With r²SCAN, we obtain for the Si_As defect (site 1 of 3) in Ga3AlAs3Sb (Pmm2) (on 1 of 12 sublattice sites) a lattice constant a of 4.101 Å, a lattice constant b of 4.044 Å, a lattice constant c of 11.67 Å, a mean distance from the doped site to its 4 nearest neighbours of 2.410 Å and a change in volume per atom of -0.167 %.
With PBE, we obtain for CsTlPb2F6 (R3) a lattice constant a of 6.901 Å and a lattice constant c of 16.40 Å.
Calculations on Al substituting for Cd (site 4 of 4) in Cd4Zn2Se3Te3 (Cm) (8.33% Al) with PBE yield a lattice constant a of 16.33 Å, a lattice constant b of 4.431 Å, a lattice constant c of 10.53 Å, a mean distance from the doped site to its 4 nearest neighbours of 2.534 Å and a change in volume per atom of -0.273 %.
With PBEsol, we obtain for the Sb_Bi defect in half-Heusler ZrCoBi (on 1 of 8 sublattice sites) a lattice constant a of 6.126 Å, a mean distance from the doped site to its 4 nearest neighbours of 2.611 Å and a change in volume per atom of -0.681 %.
Calculations on the Al_Zn defect (site 2 of 3) in MgZn3O4 (Cm) (on 1 of 12 sublattice sites) with PBE yield a lattice constant a of 11.96 Å, a lattice constant b of 3.289 Å, a lattice constant c of 5.673 Å, a mean distance from the doped site to its 4 nearest neighbours of 1.820 Å and a change in volume per atom of -0.056 %.
With PBEsol, we obtain for the Al_Ni defect (site 2 of 3) in CoNi3Si4 (Pm) ((100) biaxial strain ε_∥ = +2% (ordered-cell indexing), 8.33% Al) a lattice constant a of 5.105 Å, a lattice constant b of 3.304 Å, a lattice constant c of 5.738 Å, a mean distance from the doped site to its 10 nearest neighbours of 2.560 Å and a change in volume per atom of 1.271 %.
Calculations on the F_O defect (next to 1 Ir and 2 Pt) in IrPtO4 (Cmmm) (on 1 of 16 sublattice sites) with PBEsol yield a lattice constant a of 6.326 Å, a lattice constant b of 6.452 Å, a lattice constant c of 3.206 Å, a mean distance from the doped site to its 3 nearest neighbours of 2.075 Å and a change in volume per atom of 1.288 %.
With PBE, we obtain for Nb6InSn (Pm-3) a lattice constant a of 5.319 Å.
Calculations on the Y_Zr defect in ZrHfO4 (P-4m2) (x_Y = 25%) with PBE yield a lattice constant a of 3.652 Å, a lattice constant c of 5.247 Å, a mean distance from the doped site to its 4 nearest neighbours of 2.276 Å and a change in volume per atom of 1.959 %.
With PBEsol, we obtain for Cd substituting for Ga in Be4ReGa (F-43m) (1 in 4) a lattice constant a of 6.217 Å and a mean distance from the doped site to its 16 nearest neighbours of 2.650 Å.
With PBEsol, we obtain for the Cu_Ni defect in nickel chromite (I4_1/amd) (on 1 of 4 sublattice sites) a lattice constant a of 5.818 Å, a lattice constant c of 8.222 Å, a mean distance from the doped site to its 4 nearest neighbours of 1.973 Å and a change in volume per atom of 0.338 %.
With r²SCAN, we obtain for GeSi2N4 (Pm) a lattice constant a of 7.742 Å, a lattice constant b of 2.963 Å, a lattice constant c of 7.754 Å and a β of the conventional cell of 119.8 °.